Calculated properties

[DFT (r2SCAN)] B3 Ba1 Li1 N6 Sr3 (R-3m, rhombohedral) (remark: doubtful: the cell and its end members may not have kept one structure): energy of mixing from LiSr4B3N6 and LiBa4B3N6 in the Im-3m structure = -2.206 meV/atom
[PET-OMAD-S (machine-learned potential)] B3 Ba3 Li1 N6 Sr1 (R-3m, rhombohedral) (remark: doubtful: the cell and its end members may not have kept one structure): energy of mixing from LiSr4B3N6 and LiBa4B3N6 in the Im-3m structure = -0.362 meV/atom